DFT results

Fe7Al3 (space group R-3m) by r²SCAN -> maximum local moment m_max 2.69 Bohr magnetons, saturation magnetization 1.63 T, absolute spin polarisation at the Fermi level 65 %, energy gain of the FM state over the most stable alternative spin configuration 24 meV per magnetic atom
MnFeAl (space group P6_3/mmc) by r²SCAN -> maximum local moment m_max 3.48 Bohr magnetons, saturation magnetization 1.73 T, absolute spin polarisation at the Fermi level 40 %, energy gain of the FM state over the most stable alternative spin configuration 27 meV per magnetic atom
Ca5V3O12 (space group P212121) by r2SCAN+U (remark: the magnetic order is undecided) -> maximum local moment m_max 0.70 Bohr magnetons, saturation magnetization 0.00 T, energy gain of the FM state over the most stable alternative spin configuration 0.0 meV per magnetic atom
Ti6PdHg (space group Pm-3) by r²SCAN (remark: the magnetic order is undecided) -> maximum local moment m_max 0.31 Bohr magnetons, saturation magnetization 0.00 T, absolute spin polarisation at the Fermi level 0.00 %, energy gain of the FM state over the most stable alternative spin configuration -4 meV per magnetic atom
FeAl6Ge2 (space group P-62m) by r²SCAN (remark: the magnetic order is undecided) -> maximum local moment m_max 1.01 Bohr magnetons, saturation magnetization 0.00 T, absolute spin polarisation at the Fermi level 0.00 %, energy gain of the FM state over the most stable alternative spin configuration -3 meV per magnetic atom
Pb3Mn3(TeO6)(PO4)2 (space group P321) by r²SCAN (remark: the magnetic order is undecided) -> maximum local moment m_max 4.00 Bohr magnetons, saturation magnetization 0.17 T, energy gain of the FM state over the most stable alternative spin configuration -6 meV per magnetic atom
Mn2ZnN (space group Cmcm) by r²SCAN -> maximum local moment m_max 3.16 Bohr magnetons, saturation magnetization 0.00 T, absolute spin polarisation at the Fermi level 0.00 %, energy gain of the FM state over the most stable alternative spin configuration -218 meV per magnetic atom
cobalt indate (space group Fd-3m) by r2SCAN+U -> maximum local moment m_max 2.57 Bohr magnetons, saturation magnetization 0.00 T, energy gain of the FM state over the most stable alternative spin configuration -5 meV per magnetic atom
LiFe2F6 (space group P4_2nm) by r2SCAN+U -> maximum local moment m_max 4.08 Bohr magnetons, saturation magnetization 0.00 T, energy gain of the FM state over the most stable alternative spin configuration -36 meV per magnetic atom
CeCr2Si2C (space group P4/mmm) by r²SCAN -> maximum local moment m_max 1.48 Bohr magnetons, saturation magnetization 0.50 T, absolute spin polarisation at the Fermi level 9 %, energy gain of the FM state over the most stable alternative spin configuration 6 meV per magnetic atom
Li7Ti5O12 (space group C2/m) by r²SCAN -> maximum local moment m_max 0.65 Bohr magnetons, saturation magnetization 0.00 T, absolute spin polarisation at the Fermi level 0.00 %, energy gain of the FM state over the most stable alternative spin configuration -14 meV per magnetic atom
KGe2V3O9 (space group P6_3/mmc) by r2SCAN+U -> maximum local moment m_max 1.49 Bohr magnetons, saturation magnetization 0.00 T, energy gain of the FM state over the most stable alternative spin configuration -4 meV per magnetic atom
chromium tetrafluoride (space group C2/c) by r2SCAN+U -> maximum local moment m_max 1.55 Bohr magnetons, saturation magnetization 0.00 T, energy gain of the FM state over the most stable alternative spin configuration -3 meV per magnetic atom
Mn3FeGe2 (space group Ibam) by r²SCAN -> maximum local moment m_max 3.72 Bohr magnetons, saturation magnetization 0.00 T, absolute spin polarisation at the Fermi level 0.00 %, energy gain of the FM state over the most stable alternative spin configuration -18 meV per magnetic atom
ErCo3Ga2 (space group P6/mmm) by r²SCAN (remark: 4f moments left out) -> maximum local moment m_max 1.85 Bohr magnetons, saturation magnetization 0.00 T, absolute spin polarisation at the Fermi level 0.00 %, energy gain of the FM state over the most stable alternative spin configuration -14 meV per magnetic atom
Fe13Ge3 (space group Pm-3m) by r²SCAN -> maximum local moment m_max 2.88 Bohr magnetons, saturation magnetization 2.03 T, absolute spin polarisation at the Fermi level 48 %, energy gain of the FM state over the most stable alternative spin configuration 100 meV per magnetic atom